Computed values

Crystal, System, Theory, Nearest-neighbor H–Hf distance [angstrom], Spring constant for stretching between hydrogen and the closest hafnium atom [eV/Å²], Distance between H and its 4th closest O neighbour [angstrom], Spring constant along the line from hydrogen to the 4th closest oxygen atom [eV/Å²]
monoclinic hafnium oxide, "H in an interstitial position (H_i), charge state +1", HSE06 hybrid DFT, 2.33, 2.8, 2.50, -0.6